First-principles data

At the DFT (PBEsol) level, rhombohedral FeLaO3 [R-3c, #167] (-2.4% isotropic strain within the (0001) plane) shows a magnetic moment of 0.53 μ_B/atom. In the lab, unstrained FeLaO3 (orthorhombic perovskite, Pnma) shows a saturation moment per atom of 0.0088 μB (single crystal, in a saturating field, weak ferromagnetic moment of canted antiferromagnet, bulk).
At the r2SCAN meta-GGA level, baddeleyite (ZrO2) (uniaxial [010] strain of -3.6%) (remark: without LO-TO splitting) shows a highest-frequency Γ mode without LO–TO splitting of 764 cm⁻¹. In the lab, unstrained ZrO2 (monoclinic, P21/c) shows a highest zone-centre phonon of 757 cm⁻¹ (highest Raman-active mode, Raman spectroscopy).
According to DFT (PBEsol), PtLuGe3 [I4mm, #107] (remark: without LO-TO splitting) has a highest-frequency Γ mode without LO–TO splitting of 268 cm⁻¹.
According to HSE06 hybrid DFT, MgAuZn2 [I4/mmm] (on the lattice of MgPdZn2) has a calculated band gap of 0.00 eV.
According to DFT-LDA, CdBeMg4Te6 [Cm, #8] has a calculated band gap of 1.94 eV.
According to r2SCAN meta-GGA, GaRu3NbTi [Amm2, #38] (uniaxial [001] strain of +3%) has an average DOS within approximately ±0.2 eV of the Fermi level of 0.171 states/eV per atom, an energy difference ΔE with respect to the unstrained lattice of 10.79 meV per atom and a uniaxial stress (+ tensile, − compressive) of 7.908 GPa.
At the DFT (PBEsol) level, CdZn3Pb2O8 [R-3m] shows a wavenumber of the lowest-lying optical phonon at the Brillouin zone centre (negative if imaginary) of 82.34 cm⁻¹.
At the GAM level, Pd5Ta [Cmmm, #65] shows a volume per atom of 15.9 A^3/atom.
At the r2SCAN meta-GGA level, Sn4PtIr [P4/mmm, #123] shows a volume per atom of 22.0 A^3/atom.
At the HISS level, LiCsGeF6 [P312, #149] shows a m_e* of 0.59 mₑ.
According to MS0, In2Pd [I4/mcm, #140] (+1.6% isotropic strain within the (100) plane) has an average DOS within approximately ±0.2 eV of the Fermi level of 0.372 states/eV per atom.
At the WC level, InCaSeS [R3m, #160] shows an average DOS within approximately ±0.2 eV of the Fermi level of 0.743 states/eV per atom and an average Fermi velocity of 2.306 10⁵ m/s.
According to HSE06 hybrid DFT, CuCsC2 [P4/mmm, #123] has a stiffness matrix element C33 of 250.9 GPa, a stiffness matrix element C44 of 1.10 GPa and a ν_VRH of 0.302.
According to MS2, Pb2CGe [I-42d, #122] has an average DOS within approximately ±0.2 eV of the Fermi level of 0.114 states/eV per atom.
According to DFT (PBEsol), TiS [P63/mmc] has an average DOS within approximately ±0.2 eV of the Fermi level of 0.571 states/eV per atom, an average Fermi velocity of 2.772 10⁵ m/s, a directionally averaged bare plasma frequency of 3.367 eV, an intraband plasma energy for polarisation parallel to the basal plane of 3.328 eV, an ω_p ∥ c of 3.442 eV and an orientationally averaged ρλ figure of merit of 14.80 10⁻¹⁶ Ω m².
According to DFT-LDA, CdScNaF6 [P3, #143] has a calculated band gap of 5.25 eV.